First-principles data

cubic NiSi₂ [No. 225], anti-site disordering, long-range order parameter 0.50, where 1 is ordered and 0 random, atoms at rest, averaged over directions by PBEsol + Kubo-Greenwood (remark: not checked against measurements; a cell changed shape, which a film might not allow; not fully relaxed) → residual resistivity ρ_0 110 μΩ cm
isolated slab with 3 metal-atom layers built from bulk P42/nmc Hf₀.₅Zr₀.₅O₂ in the (100) orientation, indexed on a 3.6 × 3.6 × 5.2 Å cell, Hf and Zr in alternate planes, bare by PBEsol on r²SCAN+rVV10 geometries (remark: not checked against measurements) → parent-crystal ΔE vs. bulk monoclinic (P21/c) 106.7 meV per cation
the product complex of the gas-phase ligand exchange MoOF4 + AlCl3 → MoOClF3 + AlCl2F, singlet by ωB97X-V → Al–F distance (bond formed in the reaction) 1.75 Å, Mayer bond order for the aluminum–fluorine bond established in the course of the reaction 0.71
clean Mo(211), recoil ejection of Mo from the surface, kick along the outward normal to the Mo atom, which has 8 Mo-Mo bonds to the surface and is outermost, 0.97 nm² cell at 0 K by r²SCAN molecular dynamics (remark: this method missed its lab check on differences between elements' cohesive energies; from the kinematics of one elastic head-on hit from behind, so not a sputtering threshold) → lowest helium-ion bombardment energy capable of producing the threshold recoil 46.3 eV, lowest neon-ion bombardment energy capable of producing the threshold recoil 12.4 eV, lowest argon-ion bombardment energy capable of producing the threshold recoil 8.58 eV, lowest krypton-ion bombardment energy capable of producing the threshold recoil 7.16 eV, lowest xenon-ion bombardment energy capable of producing the threshold recoil 7.30 eV, threshold electron energy for knock-on ejection 250 keV
polar orthorhombic (Pca21) Hf0.5Zr0.5O2 with Sn on 12.5% of the cation sites, stress-free, one quasi-random Hf14Zr14Sn4O64 cell, lowest unconstrained path found for polarization reversal in 32 formula units by r²SCAN+rVV10 (remark: not checked against measurements; the saddle is unconfirmed) → polarization switching barrier 47.0 meV per formula unit
c-Si (Fd-3m) at a substitutional Sn doping level of 3.9×10²⁰ cm⁻³ (atomic fraction 0.781%), periodic array of neutral dopants, at the undoped r2SCAN lattice, no spin-orbit coupling by TASK on r²SCAN geometries (remark: not checked against measurements) → impurity scattering potential for electrons (rms matrix element times cell volume) at q = 0.58 Å⁻¹ and 0.04 eV from the conduction band edge 15 eV Å³
amorphous InGaZnO4 with 6.9 OH per nm², N atom (bonded to 2 C and Sn; accepting an H bond from O) of intact adsorbed Sn(NMe2)4, coverage 0.86 per nm² by r²SCAN ΔSCF on r²SCAN+rVV10 geometries (remark: not checked against measurements; one small patch, and a learned potential made the glass; the surface is metastable, as it has a lower form; at best metastable, as a reacted form is lower) → N 1s CLS w.r.t. N coordinated to 2 C and 1 Sn in a free Sn(NMe2)4 molecule 0.12 eV, N 1s XPS binding energy shift due to initial-state effects, relative to N attached to 2 C and Sn in tetrakis(dimethylamino)tin (TDMASn) vapor 1.22 eV, final-state (screening) part of the N 1s shift (relative to N bonded to 2 C and Sn in gaseous Sn(NMe2)4) -1.10 eV
MgO, vacancy-F pair (Va_Mg–F_O), in its lowest form at each charge by DD-r²SCAN (remark: the supercell may bias an open shell's anisotropy; not checked against measurements) → lowest diagonal component of the elastic dipole tensor in its principal axes, for charge state +1 and a Fermi level at the valence band edge (positive if it swells the crystal) 1.9 eV, intermediate principal value of the elastic dipole tensor (positive = expansive) for charge state +1, Fermi level at the VBM 4.2 eV, highest elastic dipole principal value for the defect with charge +1, Fermi level at the top of the valence band (expansion positive) 4.5 eV
β-Si₃N₄(0001) surface with 6.0 Cl atoms and 6.0 NH groups per nm², etch step (*N)2(*NH)SiCl + HF(g) + NH3(g) → (*N)2(*NH)SiF + HCl(g) + NH3(g) (HF replacing Cl, with NH3 as the proton's relay), 1.50 nm² cell by RPBE//r²SCAN+rVV10 (remark: r2SCAN+rVV10 missed its lab check on barriers; a higher saddle may lie on the way; the saddle covers only a later part of the step) → barrier height ΔE‡ above the adsorbed pre-reaction complex 1.16 eV, E(TS) − E(separated reactants) 0.94 eV, overall energy barrier (largest increase from any state to a subsequent one, including desorption) 1.16 eV
clean Ru(0001), reaction [C4H9S]* + Ta(NMe2)5 → NMe2* + [C4H9S]Ta(NMe2)4 (Ta(NMe2)5 = pentakis(dimethylamido)tantalum) at a full inhibitor layer of butanethiol (bound by BuSH → C4H9S* + ½ H2; 5.7 per nm²), 1.57 nm² cell, gas at 10 Pa by transition-state theory on r²SCAN+rVV10 (remark: not checked against measurements; a surface atom is drawn up, over an unknown barrier; an inhibitor lifts off the surface, over an unknown barrier; from a constrained structure, not a true saddle; with estimated vibrations) → log10 of the frequency factor for reaction of the adsorbed molecule in s⁻¹ at 250 °C 9.6, common logarithm of the forward reaction rate coefficient (per second, from the adsorbed state) at 250 °C -68.6
the reaction HCN* → CN* + H* on Ni/Si-terminated NiSi(111) by harmonic transition-state theory on rev-vdW-DF2 (remark: this method missed its lab check on barriers) → log10 k_fwd (s⁻¹) at 200 °C 0.1, log10 k_fwd (s⁻¹) at 300 °C 2.5, log10 k_fwd (s⁻¹) at 400 °C 4.2, log10 of the reverse rate coefficient in s⁻¹ per surface site at 300 °C, for unit coverages of the reacting species 4.8, log10 of the probability of reaction per surface impingement from the gas at 300 °C 0.0
aminated monoclinic HfO2(001), with 3.8 bridging NH2 and 3.8 bridging OH per nm², reaction N-H* + HfCl4 → N-HfCl3* + HCl (first ligand exchange), 1.06 nm² cell by r²SCAN+rVV10 (remark: other bonds change too) → ΔE_ZPE of the intrinsic activation barrier (adsorbed state → TS) -0.14 eV, ZPE(TS) − ZPE(separated reactants) -0.12 eV, ZPE(separated products) − ZPE(separated reactants) -0.15 eV
4-layer stack of BN in Ab Bc Ab Bc stacking, sites lettered from the bottom, anions in capitals by optB86b-vdW (remark: not checked against measurements) → interlayer distance between the facing atomic planes of layers 1 and 2 from the bottom 3.258 Å, interlayer distance between the facing atomic planes of layers 2 and 3 from the bottom 3.247 Å, interlayer distance between the facing atomic planes of layers 3 and 4 from the bottom 3.256 Å
gas-phase dissociation SiI(NMe2)2 → SiI(NMe2) + NMe2 by ωB97M-V//ωB97X-D3(BJ) (remark: not checked against measurements) → bond cleavage energy at 0 K 1.90 eV
aqueous cleavage of the Si-Si bond of SiH-Si across the dimer of a nine-atom cage cut from Si(100) and capped with H (a cluster model of silicon) by F⁻, 3 further explicit waters, etchant at 1 mol/L, associative path by PBE0-D3(BJ)/SMD//B3LYP-D4 (remark: this method missed its lab check) → effective activation Gibbs energy at 25 °C (maximum rise above the lowest preceding minimum, reactants included) 92.4 kJ mol⁻¹, log10 of the per-bond transition state theory rate in s⁻¹ at 25 °C in 1 M etchant -3.4
Cl on O's site in amorphous In-Ga-Zn oxide (In:Ga:Zn = 10:1:1), at an O site originally bonded to In at 2.01 Å, In at 2.12 Å, In at 2.14 Å, Fermi level at the conduction band minimum, against ½Cl2 and ½O2 by r²SCAN (remark: a learned potential made the glass; not checked against measurements; one site in one model) → E_form, charge state +1 0.93 eV
SiO* on Co/Si-terminated CoSi(100) by rev-vdW-DF2 (remark: this method missed its lab check) → adsorption energy (negative values indicate binding) -2.54 eV, energy of formation from H₂O(g), SiH₄(g) and H₂(g) -1.24 eV
Ta2N [P-3m1], randomly placed Ti atoms on Ta sites, 12.1 per 100 lattice sites, or 18% of the Ta sites, atoms at rest, averaged over directions by LDA + Kubo-Greenwood on PBEsol geometries (remark: not checked against measurements; the extrapolation to zero broadening is over 20% unsure) → residual resistivity ρ_0 9.2 μΩ cm, residual resistivity per unit defect concentration 0.76 μΩ cm per % of sites
O diffusion along the coincidence interface of Mo(110) with Ti-terminated TiN(111), matched at 14:13 surface cells, rotated by 0.8°, TiN strained by 0.2% and -2.7% by GGA-PBEsol (remark: the same calculation in r2SCAN missed its lab check; an idealized interface) → E(substitutional O) − E(most stable O state there) 2.12 eV, energy of the O interstitial relative to the lowest-energy O configuration there 0.00 eV
3C-SiC [No. 216], Ag incorporated on the C sublattice (Ag_C), charge +3, no free-carrier scattering, 1e20 defects/cm³ by r²SCAN + T-matrix and Boltzmann transport (remark: this method missed its lab check on dopants that give free carriers; the defect's scattering is probably a little low) → mean phonon relaxation rate due to defect scattering at 2 THz 270 ns⁻¹, mean phonon relaxation rate due to defect scattering at 3 THz 13 ns⁻¹, mean phonon relaxation rate due to defect scattering at 4 THz 12 ns⁻¹, mean phonon relaxation rate due to defect scattering at 6 THz 34 ns⁻¹, mean phonon relaxation rate due to defect scattering at 8 THz 120 ns⁻¹, mean phonon relaxation rate due to defect scattering at 12 THz 140 ns⁻¹
one magnesium atom on an unsupported 1H-phase TaS₂ monolayer with one sulfur vacancy on the upper side by rev-vdW-DF2 (remark: not checked against measurements) → ΔE‡ for downward passage through the sheet, relative to the landing site on the upper face 2.75 eV, activation energy for passing through the sheet from below, starting from the landing site 2.45 eV
amorphous TiO2 with 4.1 OH per nm², (dimethylamino)trimethylsilane adsorbed, 1.46 nm² cell by transition-state theory on r²SCAN+rVV10 (remark: not checked against measurements; one patch of a glass that a learned potential made) → Arrhenius activation energy for molecular desorption (250 °C) 1.08 eV, log10 of the attempt frequency for molecular desorption in s⁻¹ at 250 °C 19.1, base-10 logarithm of the rate constant for desorption of the intact molecule in s⁻¹ at 150 °C 6.2, base-10 logarithm of the rate constant for desorption of the intact molecule in s⁻¹ at 250 °C 8.7, base-10 logarithm of the rate constant for desorption of the intact molecule in s⁻¹ at 350 °C 10.4, base-10 logarithm of the rate constant for desorption of the intact molecule in s⁻¹ at 450 °C 11.5
cubic Al [No. 225], Cu_Al-H_i pair, 108-site supercell, 4.40 Å apart, sharing 1 host neighbour, H beside 4 Al by r²SCAN → relaxation volume change ΔV_rel on pairing 0.0 Å3, greatest distance moved by a host atom 0.18 Å, partial charge on copper from Bader analysis -0.85 e, shortest Cu-Al interatomic distance 2.72 Å, distance of the copper atom from its nominal lattice position 0.07 Å, partial charge on hydrogen from Bader analysis -1.16 e
aqueous [WO2F2(OH)(H2O)]⁻, distorted octahedral, singlet by B3LYP-D4/C-PCM with no outer waters → shortest W–F bond distance 1.952 Å, longest W–F bond length 2.014 Å, shortest bond length from W to oxo 1.739 Å, longest bond length from W to oxo 1.748 Å, W–OH bond length 1.947 Å, W–OH2 bond length 2.417 Å